## NbSi2 film grown by thermal ALD from sequential NbCl5 and SiH2Cl2 exposures, in that order, on Si-terminated NbSi2(10-12), doses: 10 Pa for 2 s then 100 Pa for 10 s, with 5 s purges
a mean-field microkinetic model on r2SCAN+rVV10//rev-vdW-DF2 (worse than guessing on published processes) results
remark: this model missed its lab check; some by-products' volatility is assumed; saturation is unsure, as dense layers rebuild the surface; etching; that may be false, as this functional puts deposition too far uphill; the amount may depend on the film's assumed reach
net growth per cycle (GPC) of Nb at 300 °C: -5.0 atoms/nm²
net growth per cycle (GPC) of Si at 300 °C: -10 atoms/nm²
net growth per cycle (GPC) of Nb at 400 °C: -5.0 atoms/nm²
net growth per cycle (GPC) of Si at 400 °C: -10 atoms/nm²